* bare cubic TaN(100), distorted versus amorphous SiO2 with 4.1 OH per nm², initial uptake of MoO2Br2 with no inhibitor, precursor at 10 Pa: transition-state theory on rev-vdW-DF2//r²SCAN+rVV10 (no better than guessing on published processes) (remark: this method missed its lab check on sticking probabilities; first steps on ideal surfaces, not a film's selectivity; one patch of a glass that a learned potential made; the limits are for a further step that takes 1 s or no time; the slab has a lower form; this approach missed its lab check on selectivity; uptake on TaN(100) may be too high) lower limit of log10 of the uptake rate on TaN(100) over that on SiO2 (250 °C) 3.4, lower limit of log10 of the uptake rate on TaN(100) over that on SiO2 (400 °C) 3.8, lower limit of log10 of the uptake rate on TaN(100) over that on SiO2 (550 °C) 4.0, upper limit of log10 of the uptake rate on TaN(100) over that on SiO2 (250 °C) 6.5, upper limit of log10 of the uptake rate on TaN(100) over that on SiO2 (400 °C) 6.2, upper limit of log10 of the uptake rate on TaN(100) over that on SiO2 (550 °C) 6.0